First-principles data

- Co₃PtTe₈ (C2/m, no. 12): r2SCAN+rVV10 unscreened free-electron (Drude) plasma energy 4.03 eV, lowest principal unscreened plasma frequency 2.96 eV, lowest plasmon energy 18.81 eV, absorptance averaged over the solar spectrum in the opaque limit 45 %, fraction of daylight transmitted by a 10-nm-thick film 23 %, hyperbolic spectral bandwidth Δ(ħω) 0.00 eV
- RhPd4Cu5 (P4/mmm): r²SCAN unscreened free-electron (Drude) plasma energy 5.28 eV, lowest principal unscreened plasma frequency 5.12 eV, plasmonic quality factor −ε1/ε2 at 633 nm 0.39, absorptance averaged over the solar spectrum in the opaque limit 34 %, fraction of daylight transmitted by a 10-nm-thick film 24 %, hyperbolic spectral bandwidth Δ(ħω) 0.00 eV
- Sr₂NiGe (R3m, no. 160): r2SCAN+rVV10 unscreened free-electron (Drude) plasma energy 2.94 eV, lowest principal unscreened plasma frequency 1.03 eV, lowest plasmon energy 10.77 eV, plasmonic quality factor −ε1/ε2 at 633 nm 0.79, absorptance averaged over the solar spectrum in the opaque limit 44 %, fraction of daylight transmitted by a 10-nm-thick film 55 %
- La₂Pd₃ZnSb₄ (P-4m2, no. 115): r²SCAN unscreened free-electron (Drude) plasma energy 3.08 eV, lowest principal unscreened plasma frequency 1.48 eV, lowest plasmon energy 13.42 eV, absorptance averaged over the solar spectrum in the opaque limit 47 %, fraction of daylight transmitted by a 10-nm-thick film 24 %, hyperbolic spectral bandwidth Δ(ħω) 0.00 eV